{"compound": "intermetallic MgMnCo2", "space_group": "No. 123", "method": "PET-OMat-S (machine-learned potential)", "mean atomic volume [A^3/atom]": 12.6}